Within PBEsol+DMFT, Ir3NiSi2 in I-42d, #122 is found to have a largest lasting moment of a d shell in the paramagnet of 0.077 μB, a largest instantaneous moment of a d shell of 1.003 μB and a mass enhancement of the quasiparticles of 1.080. Within PBEsol+DMFT, Ir6TaV in P-6m2, #187 is found to have a largest lasting moment of a d shell in the paramagnet of 0.065 μB, a largest instantaneous moment of a d shell of 1.838 μB and a mass enhancement of the quasiparticles of 1.030. Within PBEsol+DMFT, RhTa in P2_1/m, #11 is found to have a largest lasting moment of a d shell in the paramagnet of 0.064 μB, a largest instantaneous moment of a d shell of 1.258 μB and a mass enhancement of the quasiparticles of 1.037. SrCoNiP2 in C2 was studied in PBEsol+DMFT, where its largest lasting moment of a d shell in the paramagnet equals 0.329 μB, its largest instantaneous moment of a d shell equals 1.431 μB and its mass enhancement of the quasiparticles equals 1.334. Co2MgSi in Fm-3m, #225 was studied in PBEsol+DMFT, where its largest lasting moment of a d shell in the paramagnet equals 0.161 μB, its largest instantaneous moment of a d shell equals 1.305 μB and its mass enhancement of the quasiparticles equals 1.398. Within PBEsol+DMFT, Ni3Si2V in P-6m2, #187 is found to have a largest lasting moment of a d shell in the paramagnet of 0.542 μB, a largest instantaneous moment of a d shell of 1.907 μB and a mass enhancement of the quasiparticles of 1.421. Within PBEsol+DMFT, CrNi2S4 in P-1, #2 (in the CrV2S4 lattice) is found to have a largest lasting moment of a d shell in the paramagnet of 2.178 μB and a largest instantaneous moment of a d shell of 2.726 μB. Within PBEsol+DMFT, CuO (copper(II) oxide) in P4_2/mmc, #131 (+2.25% (110) biaxial strain, out-of-plane dimension fixed) is found to have a largest lasting moment of a d shell in the paramagnet of 0.843 μB and a largest instantaneous moment of a d shell of 0.942 μB. C14H24N2NiO15P4 in C2/c, #15 was studied in PBEsol+DMFT, where its largest lasting moment of a d shell in the paramagnet equals 1.843 μB and its largest instantaneous moment of a d shell equals 1.888 μB. Ni (nickel) (biaxial ε_∥ = +1%, (110) plane) was studied in PBEsol+DMFT, where its largest lasting moment of a d shell in the paramagnet equals 0.316 μB, its largest instantaneous moment of a d shell equals 1.040 μB and its mass enhancement of the quasiparticles equals 2.252. Within PBEsol+DMFT, NiTiO3 (nickel titanium oxide) in R32, #155 (R32-ordered, unlike-pair fraction 75%) is found to have a largest lasting moment of a d shell in the paramagnet of 1.851 μB and a largest instantaneous moment of a d shell of 1.894 μB. CuMo6Ti5 in Immm, #71 was studied in PBEsol+DMFT, where its largest lasting moment of a d shell in the paramagnet equals 0.165 μB, its largest instantaneous moment of a d shell equals 1.806 μB and its mass enhancement of the quasiparticles equals 1.159. Within PBEsol+DMFT, CdMn3Se2Te2 in R3m (at 2 GPa) (remark: not the ground state) is found to have a largest lasting moment of a d shell in the paramagnet of 4.413 μB and a largest instantaneous moment of a d shell of 4.462 μB. C11b niobium disilicide was studied in PBEsol+DMFT, where its largest lasting moment of a d shell in the paramagnet equals 0.084 μB, its largest instantaneous moment of a d shell equals 1.720 μB and its mass enhancement of the quasiparticles equals 1.065. PtS8Sn2V in P2/m, #10 (-3.6% uniaxial strain parallel to [100]) was studied in PBEsol+DMFT, where its largest lasting moment of a d shell in the paramagnet equals 0.986 μB, its largest instantaneous moment of a d shell equals 1.925 μB and its mass enhancement of the quasiparticles equals 1.986. Within PBEsol+DMFT, IrMnSnTi in F-43m, #216 is found to have a largest lasting moment of a d shell in the paramagnet of 0.257 μB, a largest instantaneous moment of a d shell of 1.882 μB and a mass enhancement of the quasiparticles of 1.441.